Calculations on monoclinic ScYSi2O7 [No. 5] with DFT-PBE yield a calculated widest gap near the Fermi level of 4.642 eV and a calculated gap between filled and empty levels of 4.642 eV.
Calculations on a neutral Te vacancy (next to 3 Al) in a sheet of InGa2Al3Te6 (36-atom cell) with DFT-PBE (remark: doubtful) yield an electron affinity of 4.35 eV.